{"formula": "initially unpassivated silver (111) surface with bromine adsorbed to an areal density of 3.5 atoms/nm²", "case": "surface unit cell of 0.86 nm²", "xc": "r2SCAN+rVV10", "remark": "from a provisional projection", "mean ICOHP of the intact Ag–Ag back bonds before modification, for surface Ag bonded to 1 Br of the added atoms [eV]": -0.62, "mean ICOHP of the intact Ag–Ag back bonds after modification, for surface Ag bonded to 1 added Br [eV]": -0.59}